First-principles data

amorphous InGaZnO4 (cooled at 270 K/ps), O atom (of those within 4 Å) whose 1s level changes most at an O vacancy (charge 0)
functional: r2SCAN with half a core hole
remark: such values missed their lab check; a learned potential made the glass; some sites aren't minima in HSE06; some sites include a lasting rearrangement of the glass
centre of gravity of the oxygen K-edge X-ray absorption from 528 to 548 eV, with 1 eV broadening and the energy scale set by the measured ZnO peak, largest of 16 site values: 539.08 eV
site-to-site scatter of the normalized first moment of the O K-edge absorption spectrum (1σ, 16 sites): 0.21 eV
mean shift of the O K-edge absorption onset relative to the same atom in the defect-free structure (16 sites): -0.51 eV
ΔE$_{onset}$ (O K-edge XAS, same atom with defect minus without, min over 16 sites): -1.07 eV
shift of the O K-edge absorption threshold with respect to the same atom in the absence of the defect, maximum across 16 sites: -0.02 eV
O K-edge onset shift std. dev. (1σ, 16 sites): 0.30 eV

α-cristobalite SiO$_{2}$(101) slab with single (Q3) silanols at a coverage of 4.9 nm⁻², Hf atom (in C8H21HfO4; bonded to 4 O, and to 2 O of the surface) of reacted Hf(OEt)4 (turned into C8H21HfO4 (with H from the slab, on O)), coverage 0.61 per nm²
functional: PBEsol ΔSCF on r2SCAN+rVV10 geometries
remark: its lab check passed, but had no case like this; its calibration, in a metal, may not carry over; other products may be lower; less sure for a transition metal in a compound
Hf 4f7/2 XPS peak position on a binding-energy scale zeroed at the adsorbate-free surface's vacuum level and calibrated with one measured line: 21.02 eV